DFT results

At the r2SCAN+rVV10 level, the (310) face of Nb5Si2As in I4/mcm, #140 shows an E_surf of 2.55 J/m². According to r2SCAN, As16S17 in P1, #1 has an electronic part of the relative permittivity at the r²SCAN level of 5.57. According to r2SCAN+rVV10, the (110) face of AgCdInS3 in Cc, #9 has an E_surf of 0.54 J/m². At the r2SCAN level, ScCoSn in Pnma, #62 shows an enthalpy of formation of -0.45 eV atom⁻¹. At the r2SCAN level, Be36Ge(CN2)35N2 in I-42m, #121 shows a volumetric mass density of 2.20 g/cc, an E_hull (compound itself excluded from the hull) of 89 meV/atom and a cohesive energy Ec of 5.72 eV atom⁻¹. At the r2SCAN+rVV10 level, BaLaAgTe3 in Pnma, #62 shows an incompressibility of 35 GPa. According to r2SCAN, Ta8Pd40Au16C in P4mm, #99 (spin-restricted) has an enthalpy of formation of -0.29 eV atom⁻¹. According to DD-r2SCANH with spin-orbit coupling, Cd3BeSe4 in P-43m, #215 has a calculated E_gap of 2.40 eV.